Calculated properties

## barium vanadium oxide Ba5V5O14 in #164, Ta incorporated on the vanadium sublattice (site 2 of 3), 1 in 5
PBEsol results
substitution energy: 0.08 eV

## D024 TiPt3 in #194, Ag incorporated on the Ti sublattice (site 1 of 2), 1 in 8
r2SCAN results
substitution energy: 4.13 eV